crystal, space group, theory, result
GeMoO4, I41md, r2SCAN+U, Mo quadrupolar coupling constant C_Q (absolute value) 9.50 MHz; Mo NQR frequency ν_NQR (highest line) 2.63 MHz
Co3IrPt4, Pmma, r²SCAN, N(E_F) 0.79 per eV per atom